Computed values

DFT-LDA gives monoclinic In₃B₂As₂Sb₃ in Cm an electronic density of states near the Fermi level (within about 0.2 eV) of 0.085 states/eV per atom. GAM predicts that trigonal Co₂In₃ in P3̄m1 has an electronic density of states near the Fermi level (within about 0.2 eV) of 1.275 states/eV per atom, a spin polarization P close to the Fermi level of -74.34 % and a maximum local spin moment of 1.118 μB.